Calculated properties

the aqueous cleavage of the Si-Br bond of Si(SiH3)3-Br (a cluster model of silicon after a halogen's etch) by water (helped by HF), 3 further explicit waters, etchant at 1 mol/L, associative path
functional: LC-ωPBE-D3(BJ)/SMD//B3LYP-D4
remark: this method missed its lab check; another of the molecules may react from a side branch more easily; rough, as its top isn't a saddle
activation free energy at 25 °C (largest rise from the reactants or any earlier minimum): 37.9 kJ/mol
lg(k/s⁻¹) per bond from Eyring theory at 25 °C and c(etchant) = 1 mol/L: 6.2

amorphous gallium zinc oxide with an atomic Ga:Zn ratio of 1:2, Ga atom (bonded to 4 O; 2.90 Å from the defect) at an O vacancy (charge +2; the missing O was bonded to 1 Ga and 2 Zn; nearest metals Zn at 2.3 Å, Zn at 2.6 Å, Ga at 2.9 Å, Zn at 3.1 Å and Zn at 3.1 Å)
functional: r²SCAN
remark: not checked against measurements; a learned potential made the glass; without the cell's charged background, about 0.2 eV higher per unit of positive charge; with the core hole its sign may differ
initial-state Ga 1s core-level shift (CLS) from the mean Ga binding energy in the defect-free film: 0.37 eV
initial-state contribution to the Ga 1s binding energy shift, referenced to the same atom with no defect present: 0.56 eV

Sn impurity diffusion in bulk bcc-Mo
functional: r²SCAN
remark: this method missed its lab check
diffusion activation energy Q, including any defect formation: 4.16 eV

bare w-ZnO(10-10), ordered monolayer of the amine C6H7N (R-NH2 → RNH2*, R = phenyl), 2.39 molecules per square nanometre, with 2 in the computational cell
functional: BEEF-vdW on rev-vdW-DF2 geometries
remark: not checked against measurements
grafting energy per molecule from the vapour onto the ungrafted surface (favourable when negative): -1.32 eV

zinc-blende GaSb (F-43m), Si on Sb's site next to Te on Sb's site, charge 0, Cs symmetry, local vibrational mode: the 3rd highest of 3
functional: r²SCAN
ω_harm: 345 cm⁻¹
vibrational wavenumber in the harmonic approximation using a cell with 64 sites and a single k point: 343 cm⁻¹
ω_harm (defect ²⁸Si → ³⁰Si): 336 cm⁻¹

cubic IrAl (Pm-3m), Fe at the Ir position (Fe(Ir))
functional: r²SCAN
Fe Bader charge: -1.20 e
local magnetic moment on Fe: 1.31 μ_B
defect relaxation volume: -3.3 Å³
closest Fe-Al contact: 2.51 Å
closest Fe-Ir contact: 3.01 Å

zinc-blende InP, Ge at the P position (Ge(P)), charge 0, spin 1/2, about C1 symmetry, nucleus: P with 4 In at 2.56 to 2.58 Å, 4.19 Å from the atom with the most spin
functional: HSE06
remark: sensitive to the k-mesh; the isotropic part lacks core polarization
A_iso(³¹P): 35.0 MHz
³¹P anisotropic hyperfine coupling constant b (A∥ = a + 2b): 27.5 MHz

the 180° domain wall on (100) in polar orthorhombic (Pca21) HfO2, with the tetragonal pattern kept and the polar layers shifted by half a cell, at -2% biaxial strain across the polar axis
functional: LDA on r²SCAN+rVV10 geometries
remark: not checked against measurements
rigid-wall hopping barrier for one step, O staying in its cation tetrahedron: 3.0 mJ/m²

interstitial Pd in amorphous Ta40W35Si25, initially placed in the largest voids and relaxed, averaged over sites
functional: RPBE on r²SCAN geometries
remark: the same calculation in r2SCAN missed its lab check; a learned potential made the glass; other atoms move most in some hops; the glass settled further at some sites; single hops understate the barrier to diffusion
migration barrier of the lowest-energy single hop, relative to its starting site: 1.26 eV
insertion energy at the transition state of the easiest hop, with respect to bulk Pd: 1.44 eV

trigonal Ni2Al3 (P-3m1), S interstitial defect (S(i)), most stable site, S replaces Ni and kicks it off its lattice site, S bonded to 7 Al, displaced Ni off-lattice
functional: r²SCAN
closest S-Al contact: 2.18 Å
S–vacancy distance (vacancy on the nearest ideal Ni site): 0.56 Å

(100)-cut slab of B1-GaN (Fm-3m) with 8 cationic layers and vacuum on both sides, 2×2 supercell, 2 H2O adsorbed on each surface per 36 Å² cell
functional: r²SCAN+rVV10
remark: not checked against measurements; it may have no barrier to the lower form; only metastable
σ_surf along the 5.96 Å cell vector (tension-positive convention): -0.72 N/m
in-plane surface stress normal to the 5.96 Å lattice vector (positive = tensile): -0.72 N/m
surface shear stress magnitude along the 5.96 Å cell vector: 0.00 N/m

thermal ALD of Ni on Ni(111) using NiCp(NO) followed by H2O2, doses: 10 Pa for 2 s then 100 Pa for 10 s, with 5 s purges
functional: a mean-field microkinetic model on r²SCAN+rVV10//rev-vdW-DF2 (worse than guessing on published processes)
remark: this model missed its lab check; the model has no sink for the precursor's carbon, so any that stays limits growth; no growth of Ni, with solid C favoured; that may be false, as this functional puts deposition too far uphill
net areal density of Ni atoms added per cycle at 100 °C: 0.00 atoms/nm²
net areal density of Ni atoms added per cycle at 200 °C: 0.0088 atoms/nm²